DFT (PBEsol) predicts that Sc-substituted polar orthorhombic ZrO2 with Sc on 12.5% of cation sites and 3.12% of the O sites vacant to compensate it ((001) film at -2% biaxial strain, one quasi-random Zr28Sc4O62 cell, lowest unconstrained path found for polarization reversal in 32 formula units) (remark: not checked against measurements; the polar phase is strongly distorted; the path passes a structure below both polar states; its saddle is one of uniform reversal) has a polarization reversal barrier of 6.9 meV per formula unit.
HSE06 on r2SCAN+rVV10 geometries predicts that polar o-ZrO2 co-doped on the cation sublattice with Ca (3.12%) and Nb (6.25%) (stress-free, one quasi-random Zr29Nb2CaO64 cell, uniform polarization reversal with oxygen crossing the cation planes, through Pbcm) (remark: not checked against measurements) has a polarization reversal barrier of 156.9 meV per formula unit.
DFT (PBEsol) gives polar o-Hf0.5Zr0.5O2 co-doped with cation-site Al (6.25%) and anion-site F (3.12%) (stress-free, one quasi-random Hf15Zr15Al2O62F2 cell, uniform polarization reversal with oxygen crossing the cation planes, through Pbcm) (remark: not checked against measurements) a polarization reversal barrier of 139.3 meV per formula unit, an energy offset of the reversed-polarization state from the starting state, without dopant migration of 2.2 meV per formula unit and a switched charge density along c divided by two (Ps) of 71.2 μC cm⁻².
DFT (r2SCAN) gives polar orthorhombic (Pca21) HfO2 with Lu on 6.25% of the cation sites and compensating vacancies on 1.56% of the O sites ((111) film at +2% biaxial strain, one quasi-random Hf30Lu2O63 cell, lowest unconstrained path found for polarization reversal in 32 formula units) (remark: not checked against measurements; the path passes a structure below both polar states) a polarization reversal barrier of 26.7 meV per formula unit.
r2SCAN+rVV10 predicts that wurtzite AlN with Mg on 16.7% of the cation sites and Zr on 16.7% of the cation sites ((0001) film at -2% biaxial strain, one quasi-random Al32Mg8Zr8N48 cell, lowest unconstrained path found for polarization reversal in 48 formula units) (remark: not checked against measurements) has a polarization reversal barrier of 70.9 meV per formula unit.
DFT (PBEsol) predicts that In-substituted polar orthorhombic HfO2 with In on 6.25% of cation sites and 1.56% of the O sites vacant to compensate it ((001) film at +2% biaxial strain, one quasi-random Hf30In2O63 cell, uniform polarization reversal with the polar and spacer layers swapping roles) (remark: not checked against measurements) has a polarization reversal barrier of 21.2 meV per formula unit, an energy offset of the reversed-polarization state from the starting state, without dopant migration of 3.6 meV per formula unit and a switched charge density along c divided by two (Ps) of 44.3 μC cm⁻².
DFT (r2SCAN) gives wurtzite AlN with Sr on 8.33% of the cation sites and Zr on 8.33% of the cation sites (stress-free, one quasi-random Al40Sr4Zr4N48 cell, lowest unconstrained path found for polarization reversal in 48 formula units) (remark: not checked against measurements) a polarization reversal barrier of 71.7 meV per formula unit.
DFT (PBEsol) gives (Be, Ti)-codoped w-AlN with Be on 8.33% and Ti on 8.33% of cation sites (stress-free, one quasi-random Al40Be4Ti4N48 cell, lowest unconstrained path found for polarization reversal in 48 formula units) (remark: not checked against measurements) a polarization reversal barrier of 74.1 meV per formula unit.
DFT (PBEsol) predicts that polar orthorhombic (Pca21) ZrO2 with La on 6.25% of the cation sites, Sc on 6.25% of the cation sites and compensating vacancies on 3.12% of the O sites (stress-free, one quasi-random Zr28La2Sc2O62 cell, uniform polarization reversal with oxygen crossing the cation planes, through Pbcm) (remark: not checked against measurements; a more distorted form of the stress-free polar phase is lower) has a polarization reversal barrier of 126.5 meV per formula unit, an energy offset of the reversed-polarization state from the starting state, without dopant migration of -7.4 meV per formula unit and a switched charge density along c divided by two (Ps) of 68.4 μC cm⁻².
DFT (PBEsol) predicts that polar orthorhombic (Pca21) HfO2 with Al on 3.12% of the cation sites and P on 3.12% of the cation sites (stress-free, one quasi-random Hf30AlPO64 cell, uniform polarization reversal through the tetragonal structure) (remark: not checked against measurements; a more distorted form of the stress-free polar phase is lower; the tetragonal structure is distorted) has a polarization reversal barrier of 46.5 meV per formula unit, an energy offset of the reversed-polarization state from the starting state, without dopant migration of -8.0 meV per formula unit and a switched charge density along c divided by two (Ps) of 45.3 μC cm⁻².
r2SCAN+rVV10 gives O-substituted wurtzite AlN (anion-site fraction 6.25%) with compensating cation vacancies (cation-site fraction 2.08%) ((0001) film at +3% biaxial strain, Al47N45O3 cell, lowest unconstrained path found for polarization reversal in 48 formula units) (remark: not checked against measurements) a polarization reversal barrier of 70.8 meV per formula unit.
DFT (r2SCAN) predicts that (Zn, Hf)-codoped w-AlN with Zn on 8.33% and Hf on 8.33% of cation sites ((0001) film at -3% biaxial strain, one quasi-random Al40Zn4Hf4N48 cell, lowest unconstrained path found for polarization reversal in 48 formula units) (remark: not checked against measurements) has a polarization reversal barrier of 92.0 meV per formula unit.
DFT (LDA) gives wurtzite AlN with Li on 16.7% of the cation sites and P on 16.7% of the cation sites (stress-free, one quasi-random Al32Li8P8N48 cell, uniform polarization reversal through the layered hexagonal structure) (remark: not checked against measurements) a polarization reversal barrier of 163.6 meV per formula unit, an energy offset of the reversed-polarization state from the starting state, without dopant migration of 4.5 meV per formula unit and a switched charge density along c divided by two (Ps) of 138.2 μC cm⁻².
HSE06 on r2SCAN+rVV10 geometries predicts that polar o-HfO2 co-doped on the cation sublattice with Sc (6.25%) and Mo (3.12%) (stress-free, one quasi-random Hf29Sc2MoO64 cell, lowest unconstrained path found for polarization reversal in 32 formula units) (remark: not checked against measurements) has a polarization reversal barrier of 68.3 meV per formula unit.
HSE06 on r2SCAN+rVV10 geometries predicts that Y-substituted wurtzite AlN (33.3% cation-site substitution) ((0001) film at 0% biaxial strain, one quasi-random Al32Y16N48 cell, lowest unconstrained path found for polarization reversal in 48 formula units) (remark: not checked against measurements) has a polarization reversal barrier of 22.8 meV per formula unit.
DFT (LDA) predicts that polar o-ZrO2 co-doped on the cation sublattice with Ba (6.25%) and Ta (12.5%) (stress-free, one quasi-random Zr26Ta4Ba2O64 cell, uniform polarization reversal with oxygen crossing the cation planes, through Pbcm) (remark: not checked against measurements) has a polarization reversal barrier of 81.5 meV per formula unit, an energy offset of the reversed-polarization state from the starting state, without dopant migration of 2.2 meV per formula unit and a switched charge density along c divided by two (Ps) of 62.7 μC cm⁻².